DFT results

r²SCAN+rVV10 shifted to the HSE06 gap gives Cs3Tl3CaCl8 (space group R-3m) a n(0) of 1.72, a clamped-ion dielectric permittivity ε(∞) of 2.97, a n at 589 nm of 1.76, a birefringence Δn at long wavelengths of 0.015, a birefringence value (Δn) at λ = 589 nm of 0.017 and an Abbe number of 29.

r²SCAN predicts that Sr2CuZn2P3 (space group P6_3/mmc, No. 194) has a Cu 3d PDOS per atom integrated over occupied states of 9.8, an occupied Cu 3d band center relative to the valence band maximum of -3.34 eV, a Zn 3d PDOS per atom integrated over occupied states of 10, an occupied Zn 3d band center relative to the valence band maximum of -7.90 eV, a P 3p PDOS per atom integrated over occupied states of 4.8 and an occupied P 3p band center relative to the valence band maximum of -3.27 eV.

r²SCAN+rVV10 gives SnSb2Te4 (space group Cmcm, No. 63) a shortest Sn–Te bond length of 2.95 Å and a shortest Sb–Te bond length of 2.97 Å.

r²SCAN predicts that Y2CBi (space group P6_3/mmc, No. 194) has an imaginary part of the interband dielectric function at 3 eV of 7.1 and an imaginary part of the interband dielectric function at 5 eV of 7.4.